Computed values

| Formula | Symmetry | System | Functional | Remark | Density of states at the Fermi level [states/(eV atom)] |
|---|---|---|---|---|---|
| hexagonal tungsten monocarbide | P-6m2 | free-standing [10-10] NW (diameter 1.49 nm), wire stoichiometry W42C42, 84 atoms in the 1D unit cell | PBEsol on rescaled r2SCAN geometries | functionals differ widely on its moments | 0.456 |
| cubic metallic rhodium | Fm-3m | Nb randomly substituted for Rh, 2.9 defects per 100 lattice sites | DFT-PBEsol | - | 1.2 |
| orthorhombic zirconium disilicide | Cmcm | freestanding 0.99-nm-thick (010)-oriented thin film, 6 atomic layers, Si termination top and bottom, bulk-truncated d_12(Si–Zr) = 2.14 Å | PBEsol on rescaled r2SCAN geometries | - | 0.953 |
| PtSi | Pnma | free-standing 1.79 nm thick (001) film, 24 atomic layers, both faces Si-terminated and cut 0.66 Å above the next Pt layer | DFT-r2SCAN | - | 0.222 |